Compound & Symmetry & System & Theory & Remark & Result \\
\hline
wurtzite aluminum nitride & - & beryllium-for-aluminum substitution (Be$_{Al}$), N↑ − N↓ equivalent to 1 μB at q = 0 and 0 μB at q = -1 & r2SCAN & this method missed its lab check & trap level E$_{t}$ − E$_{v}$ (0/-) 0.52 eV; trap depth E$_{c}$ − E$_{t}$ (0/-) 4.39 eV \\
reaction Ni(CH2CHCH2)(Cp)* → Ni(CH2CHCH)(Cp)* + H* on Ni-terminated δ-Ni2Si(100) (axes b < a < c) precovered with 7.6 H per nm² & - & in-plane cell area 1.05 nm² & harmonic transition-state theory on RPBE//rev-vdW-DF2 & the barrier may be too high, as the path starts above the reactants' lowest state; the layer rearranges into a higher form than its reference, and a lower one may exist; may be too fast, as any rise to the separated fragments isn't counted & log10 of the reactive sticking probability at 300 °C, assuming no blocking by the layer -17.5 \\
a single Cr adatom on TiN(111), with a full layer of O in the places of the next N & - & - & rev-vdW-DF2 & the same calculation in r2SCAN+rVV10 missed its lab check on barriers; an idealized termination & hopping diffusion barrier E$_{hop}$ along the lowest-barrier direction 0.258 eV \\
m-hafnia & - & aluminum-for-hafnium substitution complexed with a calcium-for-hafnium substitution (Al$_{Hf}$–Ca$_{Hf}$), charge -3, atom: Al with 6 O at 1.82 to 2.17 Å, part of the defect & r2SCAN ΔSCF & such values missed their lab check, which had only other elements & Al 2p core-level shift with respect to Al_Hf in the -1 charge state -0.68 eV; initial-state contribution to the Al 2p core-level shift relative to substitutional Al on the Hf site in charge state -1 -0.70 eV; final-state component of the Al 2p CLS (vs. Al_Hf with q = -1) 0.02 eV \\
GaN (11-20) surface, otherwise clean & - & reaction NH3(g) + C2H5* → NH2* + C2H6(g) (exchange with a surface group; the molecule's H atom bonds to the surface group's C atom, and the rest of the molecule stays on the surface) at a surface Ga atom, neighbouring N atom carrying H, lateral cell area 1.14 nm² & ωB97M-V//r2SCAN+rVV10 & not checked against measurements; the barrier may be largely the molecule's release from another site & E$_{TS}$ relative to separated reactants 0.30 eV; reverse activation energy from the adsorbed products 0.44 eV \\
amorphous In-Zn mixed oxide with a molar In-to-Zn ratio of 1:5 & - & O atom (of a hydroxyl; neighbours Zn at 1.94 Å (which has 4 O), Zn at 2.03 Å (4 O), Zn at 2.26 Å (4 O); H at 0.983 Å; 0.98 Å from the defect) at interstitial H (charge +1; as a hydroxyl; nearest metals Zn at 2.2 Å, Zn at 2.4 Å, Zn at 2.4 Å, Zn at 2.7 Å and In at 2.7 Å) & r2SCAN & not checked against measurements; a learned potential made the glass; includes a lasting rearrangement of the glass; without the cell's charged background, about 0.2 eV higher per unit of positive charge; with the core hole its sign may differ & initial-state contribution to the O 1s binding energy shift from the average over O atoms in the defect-free film 0.80 eV; ΔE$_{B}$(O 1s, initial state) with respect to the same site in the defect-free cell 1.02 eV \\
2H-molybdenum disulphide & P6$_{3}$/mmc & carbon-for-sulfur substitution complexed with a titanium-for-molybdenum substitution (C$_{S}$–Ti$_{Mo}$), 2H polytype, at the measured lattice, charge 0, Cs symmetry, local vibrational mode: the 2nd highest of 3 & RPBE & - & harmonic vibrational frequency 579 1/cm \\
Ru substituting for Al at the coincidence interface of NiAl(110) with Si-terminated 3C-SiC(111) & - & substituting for Al 0.6 Å from the interface plane, one solute atom per 1.16 nm², matched at 10:14 surface cells, rotated by 10.9°, SiC strained by 1.4% and -0.6% & r2SCAN & not checked against measurements; an idealized interface, with no sites tried inside the SiC & E$_{seg}$ relative to a substitutional site in bulk NiAl (negative if bound) -0.67 eV \\
CdF$_{2}$ (111) surface & - & ligand transfer F* + SiHCl(CH3)2 → Cl* + SiHF(CH3)2, which hands Cl to a top Cd atom (originally bonded to 7 F), surface area of 1.50 nm² per cell & r2SCAN+rVV10 & not checked against measurements & initial-state adsorption energy E$_{ads}$ (negative values indicate binding) -0.57 eV; ΔE (separated reactants → separated products) -1.16 eV; energy of the adsorbed product state with respect to the separated reactants -1.63 eV; energy to desorb the gaseous product 0.47 eV \\
SnAu & P6$_{3}$/mmc & NiAs-type, (0001)[2-1-10] shear, other stress components relaxed & r2SCAN & past the first instability in r2SCAN & length of the most stretched Au–Sn bond at 17.5% shear strain 3.115 Å; length of the most stretched Au–Sn bond at 21% shear strain 3.170 Å; length of the most stretched Au–Sn bond at 22.4% shear strain 3.192 Å; length of the most stretched Au–Sn bond at 24.5% shear strain 3.225 Å; length of the most stretched Au–Sn bond at 28% shear strain 3.266 Å \\
bare (111)-oriented iridium surface & - & surface Ir atom (bonded to 9 Ir, and to N of the adsorbate; 0.2 Å above the adsorbate-free surface's top heavy atom; one of 2 alike) beside intact adsorbed Zr(NEtMe)4, surface concentration Γ = 0.63 nm⁻² & PBEsol ΔSCF on r2SCAN+rVV10 geometries & its lab check passed, but had no case like this & Ir 4f7/2 core-level binding energy (CLBE, Fermi-level reference, aligned to one measured peak) 60.70 eV; Ir 4f7/2 BE shift from the substrate signal -0.11 eV \\
monoclinic ZrO2 & P21/c & C on O's site next to Sc on Zr's site, charge 0, spin 1/2, on the O site with 3 Zr at a mean 2.09 Å, about C1 symmetry, nucleus: Zr with 6 O at 2.04 to 2.34 Å and 1 C at 2.41 Å, 2.41 Å from the atom with the most spin & HSE06 & this charge is never the stable one; the isotropic part lacks core polarization & b(⁹¹Zr) (axial hf coupling, A∥ = a + 2b) -3.85 MHz \\
amorphous Ga-Zn mixed oxide with a molar Ga-to-Zn ratio of 1:5 & - & O atom (bonded to 4 Zn; 3.17 Å from the defect) at an O vacancy holding one H (charge -1; as H on metal; the missing O was bonded to 1 Ga and 3 Zn; nearest metals Ga at 1.6 Å, Zn at 1.7 Å, Zn at 2.1 Å, Zn at 2.2 Å and Zn at 3.0 Å) & r2SCAN & not checked against measurements; a learned potential made the glass; it may ionize in a larger cell; metals trap two of the electrons, and in HSE06 such forms are almost never as stable as charge +1; without the cell's charged background, about 0.2 eV higher per unit of positive charge; with the core hole its sign may differ & initial-state contribution to the O 1s binding energy shift from the average over O atoms in the defect-free film -0.09 eV; ΔE$_{B}$(O 1s, initial state) with respect to the same site in the defect-free cell -0.45 eV \\
a regular Si-Si bond with added F near the interface of SiO2 on relaxed Si0.25Ge0.75(001) & - & 0.7 Å into the Si0.25Ge0.75 from interface 2 & HISS & one site in one model; not checked against measurements & E$_{bind}$ of F (isolated-atom reference, positive = stable against loss of the atom), same charge 0 with and without the atom 3.63 eV; binding energy (BE) relative to gas-phase atomic F (E$_{F}$ − E$_{VBM}$ = 0 in Si$_{0.25}$Ge$_{0.75}$, positive means bound) 4.23 eV \\
a regular Si-Ge bond near the interface of SiO2 on Ge(001) & - & 0.2 Å into the amorphous SiO2 from interface 2, total charge 0, reaction: Si-Ge + H2O → Si-OH + H-Ge & RPBE & one path at one site in one model; not checked against measurements & energy barrier from the initial state to the transition state 0.90 eV; barrier height for the reverse reaction 0.80 eV; energy of the final state relative to the initial state 0.10 eV \\
RuCl2(CO)3 adsorbed on Ru/Si-terminated CsCl-type RuSi(110) precovered with 6.2 CH3 per nm² & - & 0.97 nm² cell & rev-vdW-DF2 & the surface itself rearranges; the layer rearranges into a higher form than its reference, and a lower one may exist; an adsorbed state may be short-lived & q$_{Bader}$(ads) -1.18 e; adsorption-induced work function shift Δφ 0.42 eV; harmonic ν$_{max}$ of the adsorbate 2040 1/cm \\
clean Si$_{0.5}$Ge$_{0.5}$(100)-p(2×2) with buckled dimers & - & C atom (bonded to 3 H and Si; one of 3 alike) of intact adsorbed SiMe3Cl, surface concentration Γ = 0.82 nm⁻² & PBEsol ΔSCF on r2SCAN+rVV10 geometries & not checked against measurements; one random arrangement of the alloy; at best metastable, as a reacted form is lower & C 1s XPS chemical shift vs. C bonded to 3 H and one Si in gas-phase TMCS -0.52 eV \\
parallel-plate capacitor of wurtzite-type AlN(0001) with both Pt(111) plates grounded & - & 8 cation planes thick, fcc Pt strained to fit the film, abrupt single-domain model, with 2/3 N added for each outermost cation at its top interface, polarized away from the top interface & r2SCAN+rVV10 & not checked against measurements; an electrode reconstructed & out-of-plane electric field in the film (negative when opposite to the polarization) -1.4 MV/cm \\
amorphous Ga-Zn mixed oxide with a molar Ga-to-Zn ratio of 1:1 & - & O atom (bonded to 1 Ga and 2 Zn at 1.82 to 1.92 Å), defect-free, melt-quenched sample 5 & LAK on r2SCAN geometries & such values missed their lab check; a learned potential made the glass & nuclear quadrupole coupling constant C_Q of ¹⁷O 4.89 MHz \\
gaseous BMe(OH)2 & - & name: dihydroxy(methyl)borane & binary-encounter-Bethe (BEB) theory on G0W0 levels//ωB97X-D3(BJ) & not checked against measurements & total electron ionization cross section at 200 eV 7.13 Å²; total electron ionization cross section at 500 eV 4.34 Å²; total electron ionization cross section at 1000 eV 2.67 Å² \\
Hf$_{2}$Si$_{2}$O$_{5}$N$_{2}$ in non-crystalline form & - & reaction Si-O + H2 → Si-H + H-O of one molecule with one Si-O bond, one 1.61 Å bond selected for a low-lying TS, attacked Si [3 O, 1 N], leaving O [1 Si, 1 Hf], angle 97° to the bond & r2SCAN+rVV10 & a learned potential made the glass; other bonds change too & zero-point energy correction to the pre-reaction complex energy (relative to the free gas and the empty glass) 0.21 eV \\
GaAlAs2 (P-4m2) with C on 6.25% of the As sites (1.4×10²¹ cm⁻³) & - & ordered alloy, periodic array of neutral dopants, at the undoped r2SCAN lattice, no spin-orbit coupling & r2SCAN & not checked against measurements & Fermi level position below the valence band maximum of the undoped host at the same hole concentration with a jellium background 0.285 eV \\
zirconium nitride & Fm-3m & iron-for-zirconium substitution (Fe$_{Zr}$) & r2SCAN & not checked against measurements & Fe impurity formation energy, referenced to bulk Fe and bulk Zr 3.56 eV \\
W-site Ge in amorphous Ru$_{46}$W$_{28}$N$_{26}$ & - & mean value over the sites sampled & PBEsol on r2SCAN geometries & not checked against measurements; a learned potential made the glass; only 1 site gave a value; sites were chosen for an easy hop of the host's atom & vacancy binding energy, E$_{b}$, with a neighbouring W vacancy (positive if attractive) -0.63 eV; vacancy-mechanism activation energy referenced to W self-diffusion, ΔE$_{m}$ − E$_{b}$ with E$_{b}$ positive for attraction -0.07 eV \\